Compound & Case & Method & Remark & Result \\
\hline
the reaction CH3NH2* → CH3* + NH2* on Mo(110) & - & RPBE//rev-vdW-DF2 & not checked against measurements & reaction energy (each species adsorbed separately) -0.91 eV \\
decomposition of surface-bound CH$_2$C(O)CHCHC(CC)CC to surface-bound CH$_2$C(O)CHCC(CC)CC and hydrogen adatom on Ru(10-11) & - & optB88-vdW//rev-vdW-DF2 & not checked against measurements & reaction energy (each species adsorbed separately) 0.16 eV \\
CH$_2$NCC(ads) → CH$_2$(ads) + CCN(ads) on mixed-terminated (Ni/Si) NiSi(111) & - & r²SCAN+rVV10//rev-vdW-DF2 & not checked against measurements & reaction energy (each species adsorbed separately) -0.97 eV \\
hydroxylated α-cristobalite SiO$_2$(101) with 4.9 single silanols per nm² & reaction O-Mo(NMe2)3* → O-Mo(NMe2)(NMeCH2)* + HNMe2 (hydrogen transfer between ligands; following O-H* + Mo(NMe2)4 → O-Mo(NMe2)3* + HNMe2; the grafted Mo is bonded to one O of the surface), A = 1.63 nm² per surface cell & ωB97M-V//r²SCAN+rVV10 with a CCSD(T) cluster correction & not checked against measurements & reaction energy (to the adsorbed products, before desorption) 0.32 eV \\
surface reaction CNH_ads → CN_ads + H_ads on CoSi$_2$(110), Co/Si termination & - & RPBE//rev-vdW-DF2 & not checked against measurements & reaction energy (each species adsorbed separately) 0.44 eV \\
decomposition of surface-bound Co(PF$_2$) to Co* and PF$_2$* on Al/Co-terminated CoAl (110) & - & optB88-vdW//rev-vdW-DF2 & this method puts whole depositions too far uphill; the program warned about an electronic state & reaction energy (each species adsorbed separately) -0.57 eV \\
amorphous Al2O3 with 7.2 OH per nm² & reaction [C2H3O2]* + MoCp2H2 → H* + [C2H3O2]MoH(C5H5)2* (MoCp2H2 = bis(cyclopentadienyl)dihydridomolybdenum) at a full inhibitor layer of acetic acid (bound by AcOH + OH* → C2H3O2* + H2O; 5.4 per nm²), 1.11 nm² cell & optB88-vdW//r²SCAN+rVV10 & not checked against measurements; one patch of a glass that a learned potential made; other bonds change too; the reference layer relaxed to a lower form; the slab has a lower form & reaction energy (from the separated reactants to the adsorbed products) 1.11 eV \\
RuCl₄* → RuCl₃* + Cl* on the Al-terminated RuAl(100) surface & - & rev-vdW-DF2 & this method puts whole depositions too far uphill; a bond is so stretched that an adsorbate may be little more than its pieces & reaction energy (each species adsorbed separately) -0.22 eV \\
Si$_{0.5}$Ge$_{0.5}$(100)(2×1) with one F per dimer atom & etch step (*Ge)(*GeF)(*Si)SiF → the surface without it + SiF2(g) (SiF2 leaving, with its neighbour's F), four-coordinate silicon site, initial bond distances 1.59 Å to fluorine, 2.36 Å to silicon, 2.39 and 2.47 Å to germanium, 1.22 nm² cell & RPBE//r²SCAN+rVV10 & r2SCAN+rVV10 missed its lab check on desorption; for the first to leave a perfect terrace; one random arrangement of the alloy; other bonds change too & reaction energy (to the separated products) 1.82 eV \\
SiBrI$_3$* dissociation to SiBrI$_2$* + I* over the hexagonal MoSi$_2$(10-11) surface with Si termination & - & rev-vdW-DF2 & not checked against measurements; the surface itself rearranges & reaction energy (each species adsorbed separately) -1.49 eV \\
a-HfO$_2$ with an OH site density of 6.7 sites/nm² & reaction Ru(tmm)(CO)3 → Ru(tmm)(CO)2* + CO (Ru(tmm)(CO)3 = tricarbonyl(trimethylenemethane)ruthenium) at a full inhibitor layer of bis(dimethylamino)dimethylsilane (bound by SiMe2(NMe2)2 + H* → SiC4H12N* + C2H7N; 1.7 per nm²), less one molecule per cell,, A = 1.19 nm² per cell & r²SCAN+rVV10 & not checked against measurements; one patch of a glass that a learned potential made & reaction energy (from the separated reactants to the adsorbed products) -0.08 eV; reaction energy (from the separated reactants to the separated products) 0.44 eV \\
CH$_3$OH* → CH$_2$OH* + H* step on the Si-terminated IrSi(011) slab (axes b < a < c) & - & RPBE//rev-vdW-DF2 & not checked against measurements & reaction energy (each species adsorbed separately) 0.47 eV \\